Calculations on Hf impurity at the (10-12) symmetric tilt boundary with [1-210] tilt axis in hexagonal close-packed Ru (one solute atom per 0.69 nm²) with RPBE (remark: only its sign in r2SCAN was checked against measurements) yield a Rice-Wang change in work of separation per solute atom, solute left in its as-cleaved position (negative if embrittling) of -0.07 eV.